Calculated properties

palladium gold tin arsenide PdAu4SnAs2 (Immm) by rev-vdW-DF2 (remark: doubtful: it includes the strain energy of another functional's geometry) → mixing enthalpy with respect to Immm Au5SnAs2 and Immm Pd5SnAs2 -6.917 meV atom⁻¹